Simulation summary

isolated slab with 6 metal-atom layers built from bulk P42/nmc Hf0.5Zr0.5O2 in the (101) orientation, Miller indices referred to a 3.6 × 3.6 × 5.2 Å cell, Hf and Zr alternating plane by plane, unpassivated, 2 Dy on Hf sites and 1 O vacancy per 45 Å² surface cell, dopants in the central layers by LDA on r²SCAN+rVV10 geometries (remark: not checked against measurements; the doped film is only metastable; includes a rearrangement of a face) -> solution energy per Dy, taking up bixbyite Dy2O3 and giving off monoclinic HfO2 -0.263 eV per Dy, abs. change in face-to-face E_vac offset (doped vs. undoped) 0.42 eV
Si-O bond breaking in SiH(CH3)2-OSiH3 by acid hydrolysis with aqueous H3O⁺, as a cluster model of a silylated oxide or low-k film, 3 additional explicit water molecules, 1 M etchant, associative mechanism by LC-ωPBE-D3(BJ)/SMD//B3LYP-D4 (remark: this method missed its lab check; probably too high, as the hydronium must stay beside the bond) -> G_rel of the reactant complex (RC) at 25 °C, with the infinitely separated reactants set to zero 42.4 kJ/mol, Gibbs free energy of the intermediate (adduct) relative to the separated reactants at 25 °C 87.3 kJ/mol, relative Gibbs energy of the post-reaction complex (25 °C, separated reactants as zero) 52.1 kJ/mol
the reaction SiH2Cl2* → SiH2Cl* + Cl* on Si-terminated Mo3Si(110) precovered with 17.7 Mo per nm², 1.35 nm² cell by rev-vdW-DF2 (remark: a reactant or product has no intact minimum; further bonds break past the saddle) -> Cl-Si bond length in the transition state (breaking bond) 2.19 angstrom, magnitude of the TS imaginary frequency with the slab atoms held fixed 149 cm⁻¹, net Bader charge on the adsorbate in the activated complex -0.27 e, ΔE_ZPE‡ for the forward reaction -0.02 eV
reaction MoH2Cp2* → MoHCp2* + H* on Mo(321) precovered with 10.8 H per nm², supercell area of 1.67 nm² by rev-vdW-DF2 -> Mo-H bond length in the transition state (breaking bond) 2.14 angstrom, magnitude of the TS imaginary frequency with the slab atoms held fixed 237 cm⁻¹, net Bader charge on the adsorbate in the activated complex -1.28 e, ΔE_ZPE‡ for the forward reaction -0.05 eV
Ag diffusion in bulk fcc Ir by RPBE (remark: the same calculation in r2SCAN missed its lab check) -> overall diffusion activation energy (migration plus any defect formation) 3.78 eV
cleavage of the Ti–O bond by aqueous F⁻ in the TiF3-OTi(OH)3 cluster model of TiO2, 1 M etchant, 3 more waters treated explicitly, bond from the metal to the incoming group forms first by ωB97M-V/SMD//B3LYP-D4 (remark: this method missed its lab check; includes the metal's uptake of water; the metal may hold too few waters; forms with a further bridge, which can be much lower, were left out) -> relative Gibbs energy of the post-reaction complex (25 °C, separated reactants as zero) -48.8 kJ/mol
free-standing (001) slab of monoclinic (P21/c) Hf0.5Zr0.5O2 with 6 cation layers, Hf/Zr alternating planes, 2×1 cell, bare surfaces, 1 Mg_Hf and 1 V_O per 53 Å² cell, dopants in the subsurface cation layer of the face whose vacuum level was lower before doping by LDA on r²SCAN+rVV10 geometries (remark: not checked against measurements) -> ΔE_sol for host + rock-salt MgO → Mg-doped host + monoclinic HfO2 0.783 eV per Mg, ΔE_vac(doped) − ΔE_vac(undoped), both taken as the originally higher-E_vac face minus the originally lower one -0.43 eV
InP (F-43m) at a substitutional Ga doping level of 3.1×10²⁰ cm⁻³ (In-site dopant fraction x = 1.56%), periodically repeated neutral impurity, at the pure host's r2SCAN+rVV10 lattice constants, SOC not included by TASK on r²SCAN geometries (remark: not checked against measurements) -> electron–dopant scattering potential (rms matrix element × cell volume) for states 0.93 Å⁻¹ apart and 0.88 eV from the band edge 66 eV Å³